Li2PbTa2O7 [I4/mmm] was studied in GGA-PBE, where its mean electron mass equals 0.46 m_e. In1 Na1 O1 [P4/mmm] was studied in SevenNet-l3i5 (machine-learned potential), where its volume equals 17 Å³/atom. Within MACE-MPA-0 (machine-learned potential), Ba2 Nb1 O6 Sc1 [Amm2] is found to have a volume of 15 Å³/atom. Within GGA-PBEsol, Li4 Nb1 O6 Y1 [C2] is found to have a volume of 10 Å³/atom. Se1 Ta2 [P4/nmm] was studied in PBE+D3(BJ), where its density of states within about 0.2 eV of the Fermi level equals 0.557 states/eV per atom. rhombohedral perovskite rubidium germanium triiodide (-3% biaxial strain in the (10-10) plane) was studied in GGA-PBEsol (remark: doubtful: the k-mesh, or the interpolation on it, may be too coarse), where its mean distance to the nearest neighbour equals 3.076 Å, its shortest distance from I to its first shell of neighbours equals 2.844 Å and its longest distance from I to its first shell of neighbours equals 2.940 Å. CaTiO3 [P4mm] was studied in GGA-PBE, where its calculated smallest direct gap equals 2.925 eV. Measurements on CaTiO3 (orthorhombic perovskite, Pnma) find a smallest direct gap of 3.5 eV (Gamma-Gamma, approximate). Fe1 K1 O4 V1 [Cmcm] was studied in PBE+U, where its largest spin moment on one atom equals 3.730 μB. Within GGA-PBE, C2 Ta1 V1 [P4/mmm] is found to have an energy of formation of -0.5 eV/atom. Within MACE-MPA-0 (machine-learned potential), Cr4 Mg1 Te8 [R-3m] is found to have a volume of 27 Å³/atom. trigonal tellurium [P3<sub>1</sub>21] (+1% biaxial strain in the (0001) plane) was studied in r²SCAN, where its mean electron mass equals 0.11 m_e. In the lab, unstrained Te (P3121) shows an electron mass of 0.08 m_e. Within TPSS, γ-tritin tetranitride is found to have a volume of 13 Å³/atom. Within PET-MAD-S 1.6 (machine-learned potential), O8 Sc2 Ta1 V1 [I-4] is found to have a volume of 11 Å³/atom. Within GGA-PBE, Ta3VSe10 [Cm] (+2% biaxial strain in the (001) plane, other dimensions held) is found to have a density of states within about 0.4 eV of the Fermi level of 0.545 states/eV per atom, an energy relative to the unstrained cell of 6.518 meV/atom and a mean in-plane stress, positive in tension of 1.559 GPa. Co2 Fe1 [C2/m] (+3% biaxial strain in the (001) plane) was studied in GGA-PBEsol, where its lattice constant a equals 8.399 Å, its lattice constant b equals 2.538 Å, its lattice constant c equals 6.770 Å, its density equals 8.816 g/cm³, its mean distance to the nearest neighbour equals 2.423 Å and its shortest distance from Fe to its first shell of neighbours equals 2.453 Å. Au1 Ge1 Li2 [F-43m] (+1.6% uniaxial strain along [001]) was studied in rSCAN, where its density of states within about 0.2 eV of the Fermi level equals 0.248 states/eV per atom and its mean Fermi velocity equals 9.995 10⁵ m/s.